First-principles data

* 12-formula-unit anatase TiO2 cell containing 1 Be_Ti and 1 oxygen vacancy (V_O), minimum-energy arrangement among those tried, cell and ions relaxed to zero stress, Cm, a ≤ b along the undistorted anatase axes, single-domain state, fixed cell, 0 K: r2SCAN+rVV10 with PBEsol's Born charges and ε∞ (remark: this method missed its lab check) mean static permittivity 34.5, static permittivity along a 44.2, static permittivity along b 35.8, static permittivity along c 23.4
* tetragonal (P42/nmc) ZrO2 with Gd on 12.5% of the cation sites, Ge on 6.25% of the cation sites and compensating vacancies on 3.12% of the O sites, stress-free, one quasi-random Zr26Gd4Ge2O62 cell: DFT-HSE06 (remark: the same calculation in r2SCAN+rVV10 missed its lab check; the tetragonal cell is distorted, and is tetragonal only on average) mean static permittivity (at fixed strain) 32.2, lowest principal static permittivity (at fixed strain) 27.4, middle principal static permittivity (at fixed strain) 30.1, highest principal static permittivity (at fixed strain) 39.0
* Hf0.5Zr0.5O2:Mg (3.12 cat%) in the monoclinic P21/c phase with compensating V_O on 1.56% of sites, coherent with the (001) plane of the polar phase at +3% biaxial strain, in its own most stable orientation, one SQS supercell (Zr16Hf15MgO63): DFT (LDA) (remark: not checked against measurements) mean static permittivity (at fixed strain) 18.5, static permittivity normal to the film (at fixed strain, with its long axis in the film's plane and its twofold axis in the film's plane) 20.4, mean optical permittivity 5.04, lowest principal static permittivity (at fixed strain) 15.8, middle principal static permittivity (at fixed strain) 19.3, highest principal static permittivity (at fixed strain) 20.5
* (Ga,Sc):ZrO2, tetragonal P42/nmc, 3.12% Ga plus 3.12% Sc cation-site substitution with compensating vacancies on 1.56% of O sites, fully relaxed Zr30GaScO63 supercell, one special quasi-random structure: DFT (LDA) (remark: the same calculation in r2SCAN+rVV10 missed its lab check) mean static permittivity (at fixed strain) 35.7, lowest principal static permittivity (at fixed strain) 22.9, middle principal static permittivity (at fixed strain) 40.2, highest principal static permittivity (at fixed strain) 44.0
* ZrO2:Si (6.25 cat%) in the monoclinic P21/c phase, coherent with the (001) plane of the polar phase at -1% biaxial strain, in its own most stable orientation, one SQS supercell (Zr30Si2O64): DFT-r2SCAN (remark: not checked against measurements; the monoclinic phase is strongly distorted) mean static permittivity (at fixed strain) 19.5, static permittivity normal to the film (at fixed strain, with its long axis along the film's normal and its twofold axis in the film's plane) 17.5, mean optical permittivity 4.73, lowest principal static permittivity (at fixed strain) 16.9, middle principal static permittivity (at fixed strain) 18.7, highest principal static permittivity (at fixed strain) 22.8
* monoclinic (P21/c) ZrO2 with Nb on 6.25% of cation sites and N on 3.12% of anion sites, fully relaxed Zr30Nb2O62N2 supercell, one special quasi-random structure: r2SCAN+rVV10 mean static permittivity (at fixed strain) 20.8, lowest principal static permittivity (at fixed strain) 16.4, middle principal static permittivity (at fixed strain) 22.4, highest principal static permittivity (at fixed strain) 23.5
* rutile TiO2 with 2 Sc for Ti and 1 O vacancy in 8 formula units, lowest arrangement found, (110) film clamped to the lattice of RuO2, space group Imm2, the ideal rutile cell's axes a ≤ b, single domain at 0 K and fixed strain: DFT-PBEsol (remark: the same calculation in r2SCAN+rVV10 missed its lab check; for one orientation of the dopants; undoped rutile TiO2 comes out much too soft) mean static permittivity 33.4, static permittivity normal to the film 18.4, static permittivity along a 27.1, static permittivity along b 27.1, static permittivity along c 46.1
* monoclinic (P21/c) ZrO2 with Al on 3.12% of the cation sites and F on 1.56% of the anion sites, stress-free, one quasi-random Zr31AlO63F cell: DFT-HSE06 mean static permittivity (at fixed strain) 19.0, lowest principal static permittivity (at fixed strain) 16.1, middle principal static permittivity (at fixed strain) 19.8, highest principal static permittivity (at fixed strain) 21.0
* HfO2:Dy (6.25 cat%) in the monoclinic P21/c phase with compensating V_O on 1.56% of sites, fully relaxed Hf30Dy2O63 supercell, one special quasi-random structure: DFT-HSE06 mean static permittivity (at fixed strain) 16.8, lowest principal static permittivity (at fixed strain) 14.5, middle principal static permittivity (at fixed strain) 17.2, highest principal static permittivity (at fixed strain) 18.7
* polar orthorhombic (Pca21) HfO2, (101) film at -2% biaxial strain: DFT (LDA) (remark: not checked against measurements) mean static permittivity (at fixed strain) 20.2, static permittivity normal to the film (at fixed strain) 20.5, mean optical permittivity 5.18, static permittivity along the long axis a (at fixed strain) 18.5, static permittivity along b (at fixed strain) 21.3, static permittivity along the polar axis c (at fixed strain) 20.7
* tetragonal (P42/nmc) Hf0.5Zr0.5O2 with Nd on 12.5% of the cation sites and compensating vacancies on 3.12% of the O sites, stress-free, one quasi-random Hf14Zr14Nd4O62 cell: DFT-HSE06 (remark: the same calculation in r2SCAN+rVV10 missed its lab check) mean static permittivity (at fixed strain) 42.3, lowest principal static permittivity (at fixed strain) 25.6, middle principal static permittivity (at fixed strain) 39.8, highest principal static permittivity (at fixed strain) 61.6
* tetragonal (P42/nmc) Hf0.5Zr0.5O2 with Ce on 3.12% of the cation sites, stress-free, one quasi-random Zr16Hf15CeO64 cell: DFT-HSE06 (remark: the same calculation in r2SCAN+rVV10 missed its lab check; functionals disagree widely) mean static permittivity (at fixed strain) 62.8, lowest principal static permittivity (at fixed strain) 18.4, middle principal static permittivity (at fixed strain) 83.6, highest principal static permittivity (at fixed strain) 86.5
* tetragonal ZrO2 (P42/nmc), coherent with the (101) plane of the polar phase at -2% biaxial strain, in its own most stable orientation: DFT (LDA) (remark: the same calculation in r2SCAN+rVV10 missed its lab check) mean static permittivity (at fixed strain) 34.4, static permittivity normal to the film (at fixed strain, with its fourfold axis at about 45° to the film's normal) 34.1, lowest principal static permittivity (at fixed strain) 19.9, middle principal static permittivity (at fixed strain) 38.7, highest principal static permittivity (at fixed strain) 44.5
* HfO2:C (3.12 cat%) in the monoclinic P21/c phase, fully relaxed Hf31CO64 supercell, one special quasi-random structure: DFT-r2SCAN mean static permittivity (at fixed strain) 17.0, lowest principal static permittivity (at fixed strain) 14.6, middle principal static permittivity (at fixed strain) 17.7, highest principal static permittivity (at fixed strain) 18.7
* HfO2 (polar orthorhombic Pca2₁) doped with Sm on 12.5% of the cation sublattice and charge-balanced by vacancies on 3.12% of O sites, fully relaxed Hf28Sm4O62 supercell, one special quasi-random structure: DFT-r2SCAN mean static permittivity (at fixed strain) 22.7, static permittivity along the long axis a (at fixed strain) 19.9, static permittivity along b (at fixed strain) 23.4, static permittivity along the polar axis c (at fixed strain) 24.7
* polar o-phase Hf0.5Zr0.5O2 (Pca2_1) doped with Al on 6.25% of cation sites, with 1.56% of the O sites vacant for charge compensation and a further 1.56% vacant uncompensated, fully relaxed Hf15Zr15Al2O62 supercell, one special quasi-random structure: DFT-r2SCAN (remark: not checked against measurements) mean static permittivity (at fixed strain) 24.8, mean optical permittivity 4.96, static permittivity along the long axis a (at fixed strain) 20.8, static permittivity along b (at fixed strain) 26.2, static permittivity along the polar axis c (at fixed strain) 27.5
* HfO2:Y (12.5 cat%) in the monoclinic P21/c phase with compensating V_O on 3.12% of sites, coherent with the (001) plane of the polar phase at 0% biaxial strain, in its own most stable orientation, one SQS supercell (Hf28Y4O62): DFT-PBEsol (remark: not checked against measurements) mean static permittivity (at fixed strain) 17.9, static permittivity normal to the film (at fixed strain, with its long axis along the film's normal and its twofold axis in the film's plane) 15.7, mean optical permittivity 4.83, lowest principal static permittivity (at fixed strain) 15.5, middle principal static permittivity (at fixed strain) 18.8, highest principal static permittivity (at fixed strain) 19.5
* defective monoclinic Hf0.5Zr0.5O2 (P21/c) containing non-charge-compensated O vacancies, 6.25% of O sites, fully relaxed Hf16Zr16O60 supercell, one special quasi-random structure: DFT-r2SCAN (remark: not checked against measurements) mean static permittivity (at fixed strain) 19.7, mean optical permittivity 5.71, lowest principal static permittivity (at fixed strain) 16.6, middle principal static permittivity (at fixed strain) 20.0, highest principal static permittivity (at fixed strain) 22.6
* perovskite (SrTiO3)_4 containing 3 substitutional Ba at Sr positions, lowest arrangement found, (110) film clamped to the lattice of SrRuO3, space group Pmm2, pseudocubic axes a ≤ b, single domain at 0 K and fixed strain: r2SCAN+rVV10 with PBEsol's Born charges and ε∞ (remark: this method missed its lab check; for one orientation of the dopants; the cell is polar, so this may be a frozen ferroelectric's response; omits the quantum motion that keeps real SrTiO3 non-polar) mean static permittivity 116, static permittivity normal to the film 46.4, static permittivity along a 55.1, static permittivity along b 55.1, static permittivity along c 238
* monoclinic (P21/c) ZrO2 with La on 3.12% of cation sites and F on 1.56% of anion sites, fully relaxed Zr31LaO63F supercell, one special quasi-random structure: r2SCAN+rVV10 mean static permittivity (at fixed strain) 20.0, lowest principal static permittivity (at fixed strain) 16.6, middle principal static permittivity (at fixed strain) 20.8, highest principal static permittivity (at fixed strain) 22.7
* Al-doped ferroelectric orthorhombic HfO2 (Pca2_1) with 12.5% of the cations substituted, the dopants clustered on neighboring sites and charge-compensating vacancies on 3.12% of the O sites, no applied stress or strain, modeled with a Hf28Al4O62 cell: DFT-r2SCAN mean static permittivity (at fixed strain) 20.5, static permittivity along the long axis a (at fixed strain) 17.8, static permittivity along b (at fixed strain) 21.9, static permittivity along the polar axis c (at fixed strain) 21.8
* (Gd,Ce):Hf0.5Zr0.5O2, tetragonal P42/nmc, 12.5% Gd plus 6.25% Ce cation-site substitution with compensating vacancies on 3.12% of O sites, fully relaxed Hf13Zr13Gd4Ce2O62 supercell, one special quasi-random structure: r2SCAN+rVV10 (remark: this method missed its lab check; the tetragonal cell is distorted, and is tetragonal only on average; nearer to cubic than to tetragonal) mean static permittivity (at fixed strain) 27.7, lowest principal static permittivity (at fixed strain) 26.2, middle principal static permittivity (at fixed strain) 27.3, highest principal static permittivity (at fixed strain) 29.7
* monoclinic (P21/c) Hf0.5Zr0.5O2 with Ca on 9.38% of the cation sites and compensating vacancies on 4.69% of the O sites, stress-free, one quasi-random Zr15Hf14Ca3O61 cell: DFT-r2SCAN mean static permittivity (at fixed strain) 18.2, lowest principal static permittivity (at fixed strain) 15.9, middle principal static permittivity (at fixed strain) 18.7, highest principal static permittivity (at fixed strain) 20.0
* tetragonal (P42/nmc) Hf0.5Zr0.5O2 with Ge on 6.25% of the cation sites, stress-free, one quasi-random Hf15Zr15Ge2O64 cell: r2SCAN+rVV10 (remark: this method missed its lab check; the cell is held, and may deform if free; functionals disagree widely) mean static permittivity (at fixed strain) 53.2, lowest principal static permittivity (at fixed strain) 18.6, middle principal static permittivity (at fixed strain) 57.1, highest principal static permittivity (at fixed strain) 84.0
* Ge-doped tetragonal Hf0.5Zr0.5O2 (P42/nmc) with 6.25% of the cation sites substituted, coherent with the (001) plane of the polar phase at +1% biaxial strain, in its own most stable orientation, one SQS supercell (Hf15Zr15Ge2O64): DFT (LDA) (remark: the same calculation in r2SCAN+rVV10 missed its lab check; the tetragonal cell is distorted, and is tetragonal only on average) mean static permittivity (at fixed strain) 30.8, static permittivity normal to the film (at fixed strain, with its fourfold axis in the film's plane) 36.3, lowest principal static permittivity (at fixed strain) 19.5, middle principal static permittivity (at fixed strain) 31.6, highest principal static permittivity (at fixed strain) 41.4
* ZrO2:Ca (3.12 cat%) in the monoclinic P21/c phase with compensating V_O on 1.56% of sites, coherent with the (001) plane of the polar phase at -1% biaxial strain, in its own most stable orientation, one SQS supercell (Zr31CaO63): DFT-PBEsol (remark: not checked against measurements) mean static permittivity (at fixed strain) 19.8, static permittivity normal to the film (at fixed strain, with its long axis along the film's normal and its twofold axis in the film's plane) 16.7, mean optical permittivity 5.25, lowest principal static permittivity (at fixed strain) 16.4, middle principal static permittivity (at fixed strain) 21.1, highest principal static permittivity (at fixed strain) 21.9
* P42/nmc-phase Hf0.5Zr0.5O2 whose cation sites are 6.25% Gd and whose O sites are 1.56% vacant, the vacancies compensating the dopant, fully relaxed Hf15Zr15Gd2O63 supercell, one special quasi-random structure: DFT-PBEsol (remark: the same calculation in r2SCAN+rVV10 missed its lab check; the cell is held, and may deform if free) mean static permittivity (at fixed strain) 52.4, lowest principal static permittivity (at fixed strain) 23.4, middle principal static permittivity (at fixed strain) 47.2, highest principal static permittivity (at fixed strain) 86.5
* Y-doped ferroelectric orthorhombic ZrO2 (Pca2_1) with 12.5% of the cations substituted, the dopants clustered on neighboring sites and charge-compensating vacancies on 3.12% of the O sites, no applied stress or strain, modeled with a Zr28Y4O62 cell: DFT (LDA) (remark: the polar phase is strongly distorted) mean static permittivity (at fixed strain) 28.0, mean optical permittivity 5.30, static permittivity along the long axis a (at fixed strain) 22.6, static permittivity along b (at fixed strain) 27.4, static permittivity along the polar axis c (at fixed strain) 34.0
* polar orthorhombic (Pca21) ZrO2 with Ba on 3.12% of the cation sites and compensating vacancies on 1.56% of the O sites, (111) film at -1% biaxial strain, one quasi-random Zr31BaO63 cell: DFT-PBEsol (remark: not checked against measurements) mean static permittivity (at fixed strain) 25.9, static permittivity normal to the film (at fixed strain) 26.8, mean optical permittivity 5.49, static permittivity along the long axis a (at fixed strain) 22.5, static permittivity along b (at fixed strain) 27.1, static permittivity along the polar axis c (at fixed strain) 28.0
* t-phase (P42/nmc) Hf0.5Zr0.5O2 with V dopants on 12.5% and compensating vacancies on 3.12% of the cation sublattice, fully relaxed Zr14Hf13V4O64 supercell, one special quasi-random structure: DFT-HSE06 (remark: the same calculation in r2SCAN+rVV10 missed its lab check; the tetragonal cell is distorted, and is tetragonal only on average) mean static permittivity (at fixed strain) 29.0, lowest principal static permittivity (at fixed strain) 21.3, middle principal static permittivity (at fixed strain) 30.1, highest principal static permittivity (at fixed strain) 35.8
* coherent rutile TiO2/ZrO2 multilayer with periodic (100) stacking, 5 and 1 cation planes in turn, stress-free, space group P2, the ideal rutile cell's axes, single domain at 0 K and fixed strain: DFT (LDA) (remark: the same calculation in r2SCAN+rVV10 missed its lab check; the rutile cell can't hold a distortion that may lower it; functionals disagree on how polar it is; the cell is polar, so this may be a frozen ferroelectric's response; its symmetry isn't settled; undoped rutile TiO2 comes out much too soft) mean static permittivity 3070, static permittivity normal to the layers 127, static permittivity along a 127, static permittivity along b 158, static permittivity along c 8940
* perovskite CaTiO3 with 1 Al for Ti and 1 Nb for Ti in 8 formula units, lowest arrangement found, stress-free, space group P-1, pseudocubic axes a ≤ b ≤ c, single domain at 0 K and fixed strain: DFT (LDA) (remark: the same calculation in r2SCAN+rVV10 missed its lab check; functionals disagree over twofold along one direction; r2SCAN+rVV10 overestimates undoped CaTiO3's permittivity) mean static permittivity 119, static permittivity along a 111, static permittivity along b 122, static permittivity along c 125